| Crystal | System | Method | Remark | Result |
|---|---|---|---|---|
| GaN(0001), with three F for every four top Ga atoms, after replacing 1.0 N per nm² by 3 F each | 1.05 nm² cell | HSE06//r²SCAN+rVV10 | a rebuilt layer, which a real surface needn't reach; the polar slab has an unscreened field | vacuum potential energy step change from the unmodified surface, relative to the deep-slab potential -0.46 eV |
| amorphous Y2O3 | one H2 molecule | transition-state theory on PBE0-D3(BJ) on r²SCAN+rVV10 geometries | not checked against measurements; a learned potential made the glass; for the intact gas, which may also react with the glass; uncertain by an order of magnitude or more; a real film may be far more permeable; in some cells counted from a lower form of the glass, or a lower path may be missing | log10 of the permeability coefficient in mol/(m·s·Pa) at infinite dilution and 25 °C, median over 5 simulation cells -38.6; log10 of the permeability coefficient in mol/(m·s·Pa) at infinite dilution and 200 °C, median over 5 simulation cells -29.4; log10 of the permeability coefficient in mol/(m·s·Pa) at infinite dilution and 400 °C, median over 5 simulation cells -24.8 |
| single Au atom adsorbed at the B step edge (triangular microfacet) of Zr(0001) | - | transition-state theory on PBEsol | the same calculation in r2SCAN+rVV10 missed its lab check on barriers; only a scale, as the barrier is under 3 kT | terrace hopping rate per path at 250 °C 1.3e+11 s⁻¹; terrace hopping rate per path at 400 °C 2.2e+11 s⁻¹ |
| (2×1)-O/W(110) with 1/2 ML of O at 3-fold sites | reaction Ti(NMe2)4 → Ti(NMe2)3* + NMe2* (dissociative adsorption), 1.13 nm² cell | r²SCAN+rVV10 | this method missed its lab check on barriers | activation energy with respect to the adsorbed reactant 0.12 eV; ETS relative to separated reactants -1.86 eV; ΔE‡_rev 0.75 eV; maximum uphill energy along the reaction pathway, from any state to any later one 0.12 eV |
| YAG (Y3Al5O12) | Ir_Y | r²SCAN with HSE06 band edges | - | zero-phonon line for electron capture in charge state +1 3.41 eV; Franck–Condon shift for electron capture at charge +1 1.43 eV; mean phonon energy of the q → q − 1 electron-capture transition with q = +1 68 meV; configuration-coordinate crossing-point barrier for electron capture by the +1 charge state 0.68 eV; PL band width W(300 K) for electron capture by the +1 state 0.79 eV |
| monoclinic ZrO2 | Cl_O-N_O, charge -1, spin 1/2, on the O site with 4 Zr at a mean 2.21 Å and the O site with 3 Zr at a mean 2.09 Å, about C1 symmetry, nucleus: O with 4 Zr at 2.10 to 2.31 Å, 2.1 Å from the atom with the most spin | PBEsol on HSE06 geometries | - | isotropic hyperfine interaction with the oxygen-17 nucleus 2.30 MHz; ¹⁷O anisotropic HFCC A_aniso (A∥ = A_iso + 2A_aniso) -5.73 MHz; ¹⁷O quadrupolar coupling constant CQ -0.36 MHz; spin density integrated over the atom's Voronoi cell 0.065 electrons |
| N adatom on Mo(211) | - | r²SCAN+rVV10 | this method missed its lab check on barriers; the program warned about an electronic state; the slab's magnetism may be an artefact | hopping diffusion barrier along the second easiest direction 1.110 eV |
| TiO2:Er,Ta (α-PbO2 type, 1 Er_Ti + 1 Ta_Ti per 16 f.u.) | lowest arrangement found, stress-free | DFT-LDA | the same calculation in r2SCAN+rVV10 missed its lab check; the rutile cell can't hold a distortion that may lower it; these methods wrongly put other TiO2 phases below rutile; the α-PbO2-type cell's phonons weren't tested | total energy with respect to the rutile phase -50.6 meV per formula unit |